Simulation summary

La3MgAg4 (P4/mmm) was studied in DFT (r2SCAN), where its 5d-projected electron count per La site in the occupied bands equals 2.5, its La 5d-band center vs. EF (occupied states) equals -1.80 eV, its 4f-projected electron count per La site in the occupied bands equals 0.1, its La 4f-band center vs. EF (occupied states) equals -1.75 eV, its 4d-projected electron count per Ag site in the occupied bands equals 9.7 and its Ag 4d-band center vs. EF (occupied states) equals -5.10 eV. RbNa2NpO5 (Immm) was studied in DFT (r2SCAN), where its 2p-projected electron count per O site in the occupied bands equals 4.7 and its band center ε_2p − E_VBM of occupied O states equals -2.08 eV. BaRuRhP2 (I-4m2) was studied in DFT (r2SCAN), where its 5p-projected electron count per Ba site in the occupied bands equals 6.0, its Ba 5p-band center vs. EF (occupied states) equals -14.32 eV, its 4d-projected electron count per Ru site in the occupied bands equals 7.5, its Ru 4d-band center vs. EF (occupied states) equals -3.31 eV, its 4d-projected electron count per Rh site in the occupied bands equals 8.3 and its Rh 4d-band center vs. EF (occupied states) equals -3.82 eV. Within DFT (r2SCAN), RhSe2 (Pnnm) is found to have a 4d-projected electron count per Rh site in the occupied bands of 8.0, a Rh 4d-band center vs. EF (occupied states) of -3.34 eV, a 4p-projected electron count per Se site in the occupied bands of 4.2 and a Se 4p-band center vs. EF (occupied states) of -4.73 eV. Within DFT (r2SCAN), δ-Ni2Al3 is found to have a 3d-projected electron count per Ni site in the occupied bands of 8.9, a Ni 3d-band center vs. EF (occupied states) of -2.41 eV, a 3p-projected electron count per Al site in the occupied bands of 2.3 and an Al 3p-band center vs. EF (occupied states) of -3.82 eV. Within DFT (r2SCAN), Mg5Zn4 (C2/m) is found to have a 3d-projected electron count per Zn site in the occupied bands of 10 and a Zn 3d-band center vs. EF (occupied states) of -7.63 eV. Mg2Ni5ZnB2 (P4/mbm) was studied in DFT (r2SCAN), where its 3d-projected electron count per Ni site in the occupied bands equals 8.9, its Ni 3d-band center vs. EF (occupied states) equals -2.45 eV, its 3d-projected electron count per Zn site in the occupied bands equals 9.9, its Zn 3d-band center vs. EF (occupied states) equals -7.45 eV, its 2p-projected electron count per B site in the occupied bands equals 2.9 and its B 2p-band center vs. EF (occupied states) equals -4.66 eV. NaGeAs3 (P2_1/m) was studied in r2SCAN+rVV10, where its 4p-projected electron count per As site in the occupied bands equals 3.4 and its band center ε_4p − E_VBM of occupied As states equals -3.25 eV. Within r2SCAN+rVV10, C6H18MgN4O12S2 (P-1) is found to have a 2p-projected electron count per O site in the occupied bands of 5.0, a band center ε_2p − E_VBM of occupied O states of -3.38 eV, a 3p-projected electron count per S site in the occupied bands of 1.5 and a band center ε_3p − E_VBM of occupied S states of -6.92 eV. Within DFT (r2SCAN), PdPt3Sb8 (R-3) is found to have a 4d-projected electron count per Pd site in the occupied bands of 9.2, a Pd 4d-band center vs. EF (occupied states) of -3.84 eV, a 5d-projected electron count per Pt site in the occupied bands of 8.9, a Pt 5d-band center vs. EF (occupied states) of -3.98 eV, a 5s-projected electron count per Sb site in the occupied bands of 1.7 and a Sb 5s-band center vs. EF (occupied states) of -9.40 eV. Within r2SCAN+U, RbVF4 (Cmmm) is found to have a 4p-projected electron count per Rb site in the occupied bands of 6.0, a band center ε_4p − E_VBM of occupied Rb states of -10.36 eV, a 3d-projected electron count per V site in the occupied bands of 2.9, a band center ε_3d − E_VBM of occupied V states of -2.47 eV, a 2p-projected electron count per F site in the occupied bands of 5.7 and a band center ε_2p − E_VBM of occupied F states of -4.78 eV. Within r2SCAN+rVV10, Y6Si2SbTe3 (C2/m) is found to have a 4d-projected electron count per Y site in the occupied bands of 2.0, an Y 4d-band center vs. EF (occupied states) of -2.87 eV, a 3p-projected electron count per Si site in the occupied bands of 3.3, a Si 3p-band center vs. EF (occupied states) of -1.75 eV, a 5s-projected electron count per Sb site in the occupied bands of 1.5 and a Sb 5s-band center vs. EF (occupied states) of -9.71 eV. Within r2SCAN+rVV10, C14H18Cl2N2O2 (P-1) is found to have a 2p-projected electron count per C site in the occupied bands of 2.7, a band center ε_2p − E_VBM of occupied C states of -5.04 eV, a 1s-projected electron count per H site in the occupied bands of 0.6, a band center ε_1s − E_VBM of occupied H states of -6.19 eV, a 2p-projected electron count per O site in the occupied bands of 4.1 and a band center ε_2p − E_VBM of occupied O states of -4.71 eV. La4PdAgAu2 (R-3m) was studied in DFT (r2SCAN), where its 5d-projected electron count per La site in the occupied bands equals 2.2, its La 5d-band center vs. EF (occupied states) equals -2.14 eV, its 4f-projected electron count per La site in the occupied bands equals 0.2, its La 4f-band center vs. EF (occupied states) equals -1.94 eV, its 4d-projected electron count per Pd site in the occupied bands equals 9.2 and its Pd 4d-band center vs. EF (occupied states) equals -3.22 eV. Within DFT (r2SCAN), Sc5Si2Te (I4/mcm) is found to have a 3d-projected electron count per Sc site in the occupied bands of 2.0, a Sc 3d-band center vs. EF (occupied states) of -1.62 eV, a 3p-projected electron count per Si site in the occupied bands of 3.3, a Si 3p-band center vs. EF (occupied states) of -2.67 eV, a 5s-projected electron count per Te site in the occupied bands of 1.7 and a Te 5s-band center vs. EF (occupied states) of -13.02 eV. Within DFT (r2SCAN), LaPtAu (C2/m) is found to have a 5d-projected electron count per La site in the occupied bands of 2.1, a La 5d-band center vs. EF (occupied states) of -3.02 eV, a 4f-projected electron count per La site in the occupied bands of 0.2, a La 4f-band center vs. EF (occupied states) of -2.54 eV, a 5d-projected electron count per Pt site in the occupied bands of 9.0 and a Pt 5d-band center vs. EF (occupied states) of -3.10 eV. CoPd7 (I4/mmm) was studied in DFT (r2SCAN), where its 3d-projected electron count per Co site in the occupied bands equals 7.5, its Co 3d-band center vs. EF (occupied states) equals -2.79 eV, its 4d-projected electron count per Pd site in the occupied bands equals 9.3 and its Pd 4d-band center vs. EF (occupied states) equals -2.64 eV. Within DFT (r2SCAN), ordered In0.5Ga0.5Sn2 (Immm) is found to have a 5s-projected electron count per In site in the occupied bands of 1.5, an In 5s-band center vs. EF (occupied states) of -4.21 eV, a 5p-projected electron count per In site in the occupied bands of 1.5, an In 5p-band center vs. EF (occupied states) of -4.47 eV, a 4s-projected electron count per Ga site in the occupied bands of 1.6 and a Ga 4s-band center vs. EF (occupied states) of -4.81 eV. Within DFT (r2SCAN), LaPt3Sn (I4mm) is found to have a 5d-projected electron count per La site in the occupied bands of 2.1, a La 5d-band center vs. EF (occupied states) of -3.03 eV, a 4f-projected electron count per La site in the occupied bands of 0.2, a La 4f-band center vs. EF (occupied states) of -2.17 eV, a 5d-projected electron count per Pt site in the occupied bands of 9.0 and a Pt 5d-band center vs. EF (occupied states) of -3.35 eV. Within DFT (r2SCAN), La2Pt3 (Immm) is found to have a 5d-projected electron count per La site in the occupied bands of 2.1, a La 5d-band center vs. EF (occupied states) of -3.01 eV, a 4f-projected electron count per La site in the occupied bands of 0.2, a La 4f-band center vs. EF (occupied states) of -2.54 eV, a 5d-projected electron count per Pt site in the occupied bands of 9.0 and a Pt 5d-band center vs. EF (occupied states) of -3.13 eV. Within DFT (r2SCAN), RbAcF4 (P4/mmm) is found to have a 2p-projected electron count per F site in the occupied bands of 5.6 and a band center ε_2p − E_VBM of occupied F states of -0.84 eV. Within r2SCAN+U, CoTi(PO4)2 (P1) is found to have a 3d-projected electron count per Co site in the occupied bands of 7.1, a band center ε_3d − E_VBM of occupied Co states of -3.37 eV, a 3d-projected electron count per Ti site in the occupied bands of 1.9, a band center ε_3d − E_VBM of occupied Ti states of -5.51 eV, a 3p-projected electron count per P site in the occupied bands of 1.0 and a band center ε_3p − E_VBM of occupied P states of -6.66 eV. Within DFT (r2SCAN), Au2Sb (Cmcm) is found to have a 5d-projected electron count per Au site in the occupied bands of 9.7, an Au 5d-band center vs. EF (occupied states) of -4.63 eV, a 5s-projected electron count per Sb site in the occupied bands of 1.9, a Sb 5s-band center vs. EF (occupied states) of -9.35 eV, a 5p-projected electron count per Sb site in the occupied bands of 3.3 and a Sb 5p-band center vs. EF (occupied states) of -3.91 eV. Within r2SCAN+rVV10, Sr4SbTe2Br (I4/mmm) is found to have a 5s-projected electron count per Sb site in the occupied bands of 1.8, a band center ε_5s − E_VBM of occupied Sb states of -7.62 eV, a 5p-projected electron count per Sb site in the occupied bands of 5.0, a band center ε_5p − E_VBM of occupied Sb states of -0.59 eV, a 5s-projected electron count per Te site in the occupied bands of 1.8 and a band center ε_5s − E_VBM of occupied Te states of -10.54 eV. Within DFT (r2SCAN), La2Pt4CuSn3 (P-4m2) is found to have a 3d-projected electron count per Cu site in the occupied bands of 9.7, a Cu 3d-band center vs. EF (occupied states) of -2.42 eV, a 5s-projected electron count per Sn site in the occupied bands of 1.4, a Sn 5s-band center vs. EF (occupied states) of -8.00 eV, a 5p-projected electron count per Sn site in the occupied bands of 2.8 and a Sn 5p-band center vs. EF (occupied states) of -3.34 eV. SrMn4F12 (Im-3m) was studied in r2SCAN+U, where its 3d-projected electron count per Mn site in the occupied bands equals 4.9, its Mn 3d-band center vs. EF (occupied states) equals -3.42 eV, its 2p-projected electron count per F site in the occupied bands equals 5.7 and its F 2p-band center vs. EF (occupied states) equals -4.87 eV. Within DFT (r2SCAN), Sc2MgTi (P4/mmm) is found to have a 3d-projected electron count per Sc site in the occupied bands of 2.0, a Sc 3d-band center vs. EF (occupied states) of -1.01 eV, a 3d-projected electron count per Ti site in the occupied bands of 2.9 and a Ti 3d-band center vs. EF (occupied states) of -0.92 eV. Within r2SCAN+rVV10, C16H13FO2S (P-1) is found to have a 2p-projected electron count per C site in the occupied bands of 2.8, a band center ε_2p − E_VBM of occupied C states of -5.09 eV, a 1s-projected electron count per H site in the occupied bands of 0.7, a band center ε_1s − E_VBM of occupied H states of -5.86 eV, a 2p-projected electron count per O site in the occupied bands of 4.5 and a band center ε_2p − E_VBM of occupied O states of -4.28 eV. CsPbDyI6 (P312) was studied in r2SCAN+rVV10, where its 5p-projected electron count per I site in the occupied bands equals 5.4 and its band center ε_5p − E_VBM of occupied I states equals -1.27 eV. Y8Se (P-62m) was studied in DFT (r2SCAN), where its 4d-projected electron count per Y site in the occupied bands equals 2.0, its Y 4d-band center vs. EF (occupied states) equals -1.00 eV, its 4p-projected electron count per Se site in the occupied bands equals 4.7 and its Se 4p-band center vs. EF (occupied states) equals -4.76 eV. Within DFT (r2SCAN), Sc5Rh2Ga5 (Immm) is found to have a 3d-projected electron count per Sc site in the occupied bands of 1.8, a Sc 3d-band center vs. EF (occupied states) of -1.74 eV, a 4d-projected electron count per Rh site in the occupied bands of 8.4, a Rh 4d-band center vs. EF (occupied states) of -2.93 eV, a 4s-projected electron count per Ga site in the occupied bands of 1.2 and a Ga 4s-band center vs. EF (occupied states) of -6.82 eV. Within r2SCAN+rVV10, C12H12FN5O3 (P-1) is found to have a 2p-projected electron count per C site in the occupied bands of 2.5, a band center ε_2p − E_VBM of occupied C states of -5.13 eV, a 1s-projected electron count per H site in the occupied bands of 0.6, a band center ε_1s − E_VBM of occupied H states of -6.59 eV, a 2p-projected electron count per O site in the occupied bands of 4.8 and a band center ε_2p − E_VBM of occupied O states of -3.14 eV.